Computed values

Task: estimate the r2SCAN with spin–orbit coupling result for Ca2Bi2O7 (Imma) (remark: The undoped crystal's own electrons and holes change the coefficient by 10 μV/K or more up to 10¹⁹ per cm³ at 900 K, and the second set's often at heavier doping and lower temperature too. Those values, of which some even have their sign reversed, hang on the gap, and on giving electrons and holes the same relaxation time. r2SCAN usually makes a gap too narrow. HSE06 gives these bands a gap of 1.93 eV).
Answer: undoped conductivity over relaxation time (600 K) 0.00058 ×10¹⁸ per Ω m s and undoped conductivity over relaxation time (900 K) 0.029 ×10¹⁸ per Ω m s

Q: What does DFT-r2SCAN give for RbOH·H2O (Cmc2_1)?
A: The elastic constant (C11) is 54.3 GPa, the elastic constant (C12) is 29.1 GPa, the elastic constant (C13) is 10.0 GPa, the elastic constant (C22) is 31.7 GPa, the elastic constant (C23) is 10.6 GPa and the elastic constant (C33) is 48.8 GPa.

Q: What does r2SCAN+U and HSE06 give for SnSc2MnO6 (R3)?
A: The static dielectric constant is 15.3.

Task: estimate the r2SCAN+rVV10 and r2SCAN result for CdAg2GeTe4 (I-4).
Answer: largest shear thickness coupling k2 0.9 %, largest clamped film e31f 0.16 C/m² and largest harvesting figure 0.2 GPa

Task: estimate the DFT-r2SCAN result for Fe2Sr2LiN3 (C2/c) (at T = 300 K).
Answer: lattice thermal conductivity 5.3 W/(m K), isotopically pure lattice thermal conductivity 5.4 W/(m K), lattice thermal conductivity in 100 nm grains 3.9 W/(m K), lattice thermal diffusivity 2.4 mm²/s, isochoric heat capacity 2.20 MJ/(m³ K) and heat capacity weighted anharmonic linewidth percent of frequency 1.6

Task: estimate the r2SCAN+U result for MnInB2O6 (P-1) (at T = 300 K).
Answer: lattice thermal conductivity within one 100 nm grain (a) 9.5 W/(m K), lattice thermal conductivity within one 100 nm grain (b) 7.8 W/(m K) and lattice thermal conductivity within one 100 nm grain (c) 6.9 W/(m K)

Q: What does r2SCAN+rVV10 give for La2Te4SeS (Amm2)?
A: The rms displacement along one axis at 298 K (La) is 0.090 Å, the rms displacement along one axis at 298 K (Te) is 0.098 Å, the rms displacement along one axis at 298 K (Se) is 0.089 Å and the rms displacement along one axis at 298 K (S) is 0.098 Å.

Task: estimate the DFT-r2SCAN result for Al5In3O12 (Ia-3d).
Answer: highest phonon frequency 900 cm-1, mean phonon frequency 426 cm-1, Debye temperature of the mean phonon frequency 817 K, widest phonon gap 56 cm-1, zero point energy 79.2 meV/atom and isochoric specific heat at 298 K 0.520 J/(g K)